Q: What does rev-vdW-DF2//r2SCAN+rVV10 give for the etch step *OH + *OH → *O + H2O(g) (H2O forming from OH and a neighbouring OH; once the site has reacted with 2 HBr) on clean monoclinic ZrO2(-111) surface (lateral cell area of 1.33 nm²) (remark: not checked against measurements; a better way to the gas may need less)?
A: The energy to desorb the gaseous product is 1.63 eV.

Q: What does transition-state theory on HSE06-D3(BJ)//r2SCAN+rVV10 give for MoO2Cl2 adsorbed on a full inhibitor layer of (dimethylamino)trimethylsilane (bound by SiMe3(NMe2) + H* → SiC3H9* + C2H7N; 2.5 per nm²) on α-cristobalite SiO2(101) with 4.9 single silanols per nm² (1.63 nm² cell) (remark: not checked against measurements; with estimated vibrations)?
A: The 250 °C rate constant for desorption as the intact molecule, as log10(k/s⁻¹) is 12.6.